Computed values

Compound, Case, Method, Remark, Result
gaseous SnH2(PMe3), name: dihydrido(trimethylphosphine)tin, binary-encounter-Bethe (BEB) theory on Hartree-Fock orbitals with an ωB97M-V threshold, not checked against measurements, total electron-impact ionization cross section Q_ion(8 eV) 0.317 Å²; total electron-impact ionization cross section Q_ion(10 eV) 1.32 Å²; total electron-impact ionization cross section Q_ion(12 eV) 2.76 Å²; total electron-impact ionization cross section Q_ion(15 eV) 4.82 Å²; total electron-impact ionization cross section Q_ion(20 eV) 8.69 Å²; total electron-impact ionization cross section Q_ion(30 eV) 13.9 Å²
reaction MoCp2Cl2* + H* → MoCp2Cl* + HCl* on Mo(110), -, optB88-vdW//rev-vdW-DF2, "the same calculation in rev-vdW-DF2 missed its lab check; the barrier may be far too high, as the path may not begin at the reactant's lowest pose; probably too high; only an estimate, as no saddle converged", "ETS − EIS, with the reactants adsorbed separately as the initial state 3.24 eV"
SiI3OC(CH3)(CHC(CH3)(O))(ads) → SiI2OC(CH3)(CHC(CH3)(O))(ads) + I(ads) on CoSi2(111) (Si-terminated), -, harmonic transition-state theory on optB88-vdW//rev-vdW-DF2, "the same calculation in rev-vdW-DF2 missed its lab check on barriers; a lower, chelated state may have been missed", log10 k_fwd (s⁻¹) at 200 °C 7.8; log10 k_fwd (s⁻¹) at 300 °C 8.7; log10 k_fwd (s⁻¹) at 400 °C 9.3
the aqueous reaction HF + Si(NH2)(NHSiH3)3 → SiF(NHSiH3)3 + NH3, "undissociated molecules at 1 mol/L in pure water, no explicit solvent", DLPNO-CCSD(T)/CBS//B3LYP-D4 plus ωB97M-V/SMD solvation, checked against only a few measurements; the continuum hydrates HF too weakly, free energy of reaction ΔGr (T = 25 °C) -90.5 kJ mol⁻¹
gas-phase abstraction Ru(EtCp)2 + OH → Ru(cyclo[C(CH2CH2)CHCHCHCH])(EtCp) + H2O, -, transition-state theory with Eckart tunneling on ωB97M-V//ωB97X-D3(BJ), not checked against measurements, log10 of the per-collision reaction probability at 100 °C in the high-pressure limit -3.6; log10 of the per-collision reaction probability at 200 °C in the high-pressure limit -3.7; log10 of the per-collision reaction probability at 300 °C in the high-pressure limit -3.7; log10 of the per-collision reaction probability at 400 °C in the high-pressure limit -3.8
Ti-doped Σ3 (112)[1-10] symmetric tilt grain boundary of fcc Rh, one solute atom per 0.71 nm², r2SCAN meta-GGA, only its sign was checked against measurements, "Rice-Wang change in work of separation per solute atom, solute at its most stable site on either fracture surface (negative if embrittling) -0.36 eV; ΔW_sep per unit area with the solute on its preferred fracture surface, at the most stable site -0.08 J/m2"
Y in place of Hf paired with a vacancy of O at the head-to-tail 90° domain wall on (011) in polar orthorhombic (Pca21) HfO2, "a twin that exchanges b and c, by the operation (a,c,b), charge +1, defect at (0.5, 0, 0.5) and (0.25, -0.25, 0.75) of the non-polar parent's cell, 3-fold O site, one defect per 74 Å² of wall, wall moving with oxygen staying in its cation tetrahedron", r2SCAN+rVV10, "not checked against measurements; the periodic cell distorts the wall's potential step; the wall slides freely from some places; only estimated from the clean wall's barrier; uncorrected for its images' field, which can attract the wall", overall migration barrier of the domain wall past the defect in the easier direction 1.035 eV; highest overall energy barrier for domain-wall motion past the defect in the harder direction 1.134 eV
F⁻-mediated splitting of Si(OH)F2-OSiH3 (SiO2 model cluster) at its Si–O bond under aqueous conditions, "6 further explicit waters, etchant at 1 mol/L, associative path", PBE0-D3(BJ)/SMD//B3LYP-D4, this method missed its lab check, "Gibbs free energy of association of the separated reactants into the reactant complex at 25 °C 3.7 kJ mol⁻¹; relative free energy ΔG of the adduct IM1 at 25 °C (separated reactants taken as zero) -13.1 kJ mol⁻¹; Gibbs free energy of TS2 (Si–O bond formation) relative to the separated reactants at 25 °C 17.0 kJ mol⁻¹; Gibbs free energy of the second intermediate (adduct) relative to the separated reactants at 25 °C 9.5 kJ mol⁻¹; Gibbs free energy of the third intermediate (adduct) relative to the separated reactants at 25 °C 37.7 kJ mol⁻¹; ΔG(INT4) vs. separated reactants (adduct, 25 °C) 24.9 kJ mol⁻¹"